Simulation summary

Cu2ZnSiS4 (Pmn21), Cd substituting for Cu, 1 in 8
functional: r2SCAN+rVV10
computed largest eigenvalue gap in the neighborhood of the Fermi level: 1.448 eV
computed occupied-unoccupied gap: 0.000 eV
experiment: undoped Cu2ZnSiS4 (orthorhombic wurtz-stannite, Pmn21): optical gap 3.25 eV (optical band edge)

TaSiP, (100)-oriented film, about 8 Å thick (on the ordered crystal's own axes)
functional: PBEsol+SOC
computed bandgap: 0.00 eV